Simulation summary

Formula & Symmetry & System & Functional & Remark & Mean Fermi velocity [10⁵ m/s] \\
\hline
alpha-NiS & P63/mmc & -2.4% uniaxial strain along [1-100] & GGA-PBEsol & doubtful & 3.395 \\